Computed values

[r2SCAN] amorphous SiO2/HfO2 gate stack with 75% Gd–25% Sc oxide dipole layer (remark: a learned potential made the glass): threshold shift = -0.380 V, added thickness = 2.55 Å, energy per cation from its crystalline oxide = -0.104 eV
[r²SCAN+rVV10] HfNI/MoSSe heterobilayer: binding energy = 16.5 meV/Å², spacing = 3.68 Å, interface dipole = -0.0817 eV